amorphous SiO2 with 4.1 OH per nm², carrying the product of O-H* + RuCp2 → O-Ru(C5H5)* + CpH, reaction Ru(C5H5)* + H2 → RuH(C5H5)* + H* (with that H on an atom that held the fragment), 1.45 nm² cell, gas at 10 Pa
functional: transition-state theory on optB88-vdW//r2SCAN+rVV10
remark: not checked against measurements; one patch of a glass that a learned potential made; the precursor's own reaction is doubtful; the slab has a lower form
log10 of the forward rate constant from the adsorbed state (s⁻¹) at 250 °C: 4.5

H–Si(100)(2×1) with one Si–H bond per dimer atom, band of the antisymmetric deformation of CH3 bonded to O (3 modes per cell) at the reacting site after the step Si-H* + Si(nPr)(OMe)3 → Si-Si(nPr)(OMe)2* + MeOH, 1.2 nm² cell
functional: r2SCAN+rVV10
remark: not checked against measurements; this method's intensities are noisy on Si and Ge, and weak ones by twofold or more; the product may have lower forms
integrated IR absorption intensity per cell, polarised along the surface normal: 4.5 km/mol

seventh transition state in the aqueous cleavage of the Si-N bond of Si(NH2)2F-NHSiH3 (a cluster model of silicon nitride) by F⁻, 6 further explicit waters, etchant at 1 mol/L, associative path; at this point: H transfer
functional: ωB97M-V/SMD//B3LYP-D4
WBI of the Si–N bond to the leaving group: 0.49
IAO partial charge of the central Si: 1.82 e
leaving-nitrogen IAO charge: -1.03 e

reactant complex of the gas-phase ligand exchange SiH3N(CH3)2 + Al(CH3)3 → SiH2(CH3)(N(CH3)2) + AlH(CH3)2, singlet
functional: ωB97X-D3(BJ)
ΔS(298 K, 1 bar) relative to separated reactants: -196.5 J/(mol K)
r(N–Al) for the extra bond linking the two reactants: 2.08 Å
N-Al Mayer bond order (extra bond between the reactants): 0.41
net Hirshfeld charge on the first reactant moiety: 0.31 e

the reaction Ni(Me-amd)2* + H* → Ni(Me-amd)* + HMe-amd* on Si-terminated NiSi2(111), HMe-amd: N,N'-dimethylacetamidine, Me-amd: N,N'-dimethylacetamidinate
functional: r2SCAN+rVV10//rev-vdW-DF2
remark: the same calculation in rev-vdW-DF2 missed its lab check; the saddle is only one stage's, and another may be higher; DFT didn't follow the whole path
ETS − EIS, with the reactants adsorbed separately as the initial state: 1.46 eV

hydroxylated m-ZrO₂(1̄11) with 4.5 bridging OH/nm², reaction O-H* + Si(nPr)(OMe)3 → O-Si(nPr)(OMe)2* + MeOH (Si(nPr)(OMe)3 = trimethoxy(propyl)silane), 1.33 nm² cell, gas at 10 Pa
functional: transition-state theory on rev-vdW-DF2//r2SCAN+rVV10
remark: not checked against measurements
Arrhenius activation energy of the gaseous product's desorption step, 250 °C: 0.74 eV
log10 of the rate coefficient for desorption of the gaseous product in s⁻¹ at 250 °C: 9.6

the gas-phase dissociative ionization e⁻ + ZrCpF3 → ZrF3 + Cp⁺ + 2 e⁻
functional: B2GP-PLYP-D3(BJ)//ωB97X-D3(BJ)
remark: not checked against measurements
minimum energy thermochemically required for the reaction at 0 K: 12.50 eV

Si/Ti-terminated Ti₅Si₃(0001) with adsorbed SiHF
functional: RPBE//rev-vdW-DF2
remark: the same calculation in rev-vdW-DF2 missed its lab check; the program warned about an electronic state
formation energy relative to HF(g), SiH₄(g) and H₂(g): -1.80 eV

Mg/Ti co-substituted wurtzite GaN with cation-site fractions of 8.33% Mg and 8.33% Ti, (0001) film at 0% biaxial strain, one quasi-random Ga40Mg4Ti4N48 cell
functional: PBEsol
remark: not checked against measurements
piezoelectric coupling coefficient kt^2: 2.5 %

zinc-blende CdS [F-43m], interstitial P
functional: HSE06
remark: a lower state may be missing; a further charge may be stable; the guest may have taken a host atom's site; this method missed its lab check
lowest thermodynamically stable charge state: -1 e

TiN (100), bare, reaction MoO2Br2 → MoO2Br* + Br* at a full inhibitor layer of acetylacetone (enol) (bound by Hacac → C5H7O2* + ½ H2; 3.4 per nm²), less one molecule per cell,, 1.78 nm² cell, gas at 10 Pa
functional: transition-state theory on rev-vdW-DF2//r2SCAN+rVV10
remark: not checked against measurements; from a constrained structure, not a true saddle; the adsorbed precursor is ionized, so this holds only at about one per cell; the top may be a constrained point on the way into the layer; with estimated vibrations
kB T² d ln k/dT for the reaction from the adsorbed state at 400 °C: 0.28 eV
log10 of the forward rate constant from the adsorbed state (s⁻¹) at 400 °C: 10.5

Ti2AlC [P63/mmc], O trapped at a vacancy of Ti, O next to 3 Ti, one Al atom moved from its own site to a site of Ti, including the vacancy's formation, O taken from O2 gas, removed Ti referred to the pure element
functional: r²SCAN
remark: not checked against measurements
E_sol (no ZPE): -0.18 eV
solution energy E_sol including zero-point energy: -0.16 eV

wurtzite AlN [P63mc], Sr on Al's site
functional: r2SCAN with HSE06 band edges + a polaron self-interaction correction
remark: this method missed its lab check on levels
ZPL (e⁻ capture at q = 0): 3.92 eV
reorganization energy for electron capture by the q = 0 defect: 0.76 eV
average phonon energy ⟨ħω⟩ for electron trapping at a defect of charge 0: 73 meV
Huang–Rhys factor S (lower bound, electron capture, q = 0): 10.4
classical electron capture barrier for charge state 0: 3.26 eV
emission FWHM at 300 K for electron capture in charge state 0: 0.59 eV

monoclinic HfO₂, Pd dopant on a Hf site (Pd_Hf), net spin 1 μB at charge +1 and 0 μB at charge 0
functional: HISS + one-dimensional multiphonon theory with HSE06 coupling
remark: the host also self-traps holes; such values missed their lab check badly, and real capture can be far faster
hole capture cross-section σp at 300 K via direct multiphonon emission, defect charge q = 0 before capture: 8.8e-15 cm²

monoclinic Ga₂O₃, Pb dopant on a Ga site (Pb_Ga), charge +1, on the Ga site with 6 O at 1.94 to 2.07 Å, atom: O with 2 Ga at 1.86 to 1.97 Å and 1 Pb at 2.11 Å, 2.1 Å from the defect
functional: HSE06 ΔSCF on r2SCAN geometries
remark: such values missed their lab check
O 1s binding energy shift with respect to the corresponding site in the pristine bulk: 0.61 eV
ΔEB(O 1s) relative to the perfect-crystal O site average: 0.38 eV

gas-phase dissociative electron attachment e⁻ + Ir(hfac) → Ir + hfac⁻, hfac: hexafluoroacetylacetonato
functional: PBE0-D3(BJ)//ωB97X-D3(BJ)
remark: not checked against measurements; includes a large, rough spin-orbit shift
minimum energy thermochemically required for the reaction at 0 K: -0.54 eV